DFT results

## ZnSnSe (space group P3m1, #156)
AM05 results
DOS within ~0.2 eV of EF: 0.345 states/eV per atom
mean magnitude of the group velocity on the Fermi surface: 8.372 10⁵ m/s

## Sc3NiCu2 (space group Cmmm, #65), (001) biaxial strain, ε = +1.5%
DFT-r2SCAN results
DOS within ~0.2 eV of EF: 0.651 states/eV per atom
strain-induced change in total energy: 3.362 meV/atom
mean biaxial stress (tension positive): 2.166 GPa

## Hf2Sn2O (space group P-3m1)
TPSS results
DOS within ~0.2 eV of EF: 0.485 states/eV per atom

## Nb7Au (space group P4/mmm, #123), under 4 GPa pressure
LDA (VWN) results
DOS within ~0.2 eV of EF: 0.894 states/eV per atom